Simulation summary

With r2SCAN+rVV10, we obtain for one Ar atom in MgAl2O4 with an amorphous structure (at one cell's lowest site, centred 2.42 Å from the nearest atom of the undisturbed glass, closest contact Ar to O 2.67 Å, at rest) (remark: a learned potential made the glass; bonds of the glass change) a rigid-host harmonic ω_max of the guest of 250 1/cm, a harmonic wavenumber ν̃ of the 2nd highest guest mode in a rigid glass matrix of 200 1/cm and a 3rd highest harmonic eigenfrequency of the guest with the glass immobilised of 110 1/cm.